Calculated properties

Fr2KI3 (space group P-3m1, #164), P3m1 ordering, 17% unlike pairs / PET-MAD-S 1.6+D3(BJ) (machine-learned potential) / V/N: 54 A^3/atom